| crystal | space group | functional | remark | formation enthalpy [eV per atom] | experiment |
|---|---|---|---|---|---|
| TiNbAl2 | P4/mmm | MS1 | - | -0.40 | - |
| Cd3 Hg1 Mg2 S3 Te3 | P31m, #157 | hybrid DFT (HSE06) | - | -0.76 | - |
| 4H-silicon carbide | P63mc, #186 | SevenNet-l3i5 (machine-learned potential) | - | -0.27 | formation enthalpy -66.6 kJ/mol (4H) |
| Nb1 Ru2 Ta3 | Amm2, #38 | hybrid DFT (HSE06) | - | -0.41 | - |
| Co1 Ir3 Sb4 Te4 | R3, #146 | r2SCAN+rVV10 | - | -0.40 | - |
| Cs1 F6 Hf1 Tl1 | P312, #149 | vdW-DF3-opt2 | - | -3.28 | - |
| LaAu2Zn2B | P4/mmm | hybrid DFT (HSE06) | - | -0.22 | - |
| Ba2 Cd1 Mg1 Se6 Zn2 | C2/m, #12 | PET-OMat-S (machine-learned potential) | - | -1.18 | - |
| Mg3 N1 Zn1 | Pm-3m, #221 | PBEsol+D3(BJ) | doubtful: it includes the strain energy of another functional's geometry | -0.38 | - |
| Cs1 I6 In1 Sr1 | P312, #149 | DFT (PBEsol) | - | -1.32 | - |
| Ag2 S2 Se1 Si1 Te1 Zn1 | P1, #1 | hybrid DFT (HSE06) | - | -0.46 | - |
| Co4 Hf1 Si4 Ti1 | Cmmm, #65 | hybrid DFT (HSE06) | - | -0.54 | - |
| Mn3 Si2 W3 | R32, #155 | MS-PBEl | - | -0.05 | - |
| Ba3 O1 S4 Sn1 | R3m, #160 | MACE-MPA-0 (machine-learned potential) | - | -1.70 | - |
| Cd3PbTe4 | Pmm2 | r2SCAN+rVV10 | - | -0.41 | - |
| Ti5Mo3 | Im-3m | MACE-MPA-0 (machine-learned potential) | - | -0.01 | - |